First-principles data

We ran TASK on r²SCAN geometries on C-doped InAlP₂ (P4̅m2), 6.25% C_P, 1.4×10²¹ cm⁻³ (ordered alloy, periodically repeated neutral dopants, lattice constants fixed at the undoped r2SCAN values, no SOC) (remark: not checked against measurements) and found that its energy of the conduction valley at 0.21 of the way from Γ to Z relative to the band edge (undoped host) is 0.113 eV, its change on doping in the energy of the conduction valley at 0.21 of the way from Γ to Z relative to the band edge is -0.044 eV, its energy of the conduction valley at R relative to the band edge (undoped host) is 0.117 eV and its change on doping in the energy of the conduction valley at R relative to the band edge is -0.053 eV.